{"formula": "BaSrMgP2", "sg": "Cmc21", "xc": "r2SCAN and r2SCAN+rVV10", "remark": "signs depend on the cell's orientation", "r33 Pockels coefficient [pm/V]": 4.17, "r42 Pockels coefficient [pm/V]": -1.90, "r13 Pockels coefficient [pm/V]": -1.59, "r23 Pockels coefficient [pm/V]": -1.44, "r51 Pockels coefficient [pm/V]": -1.08}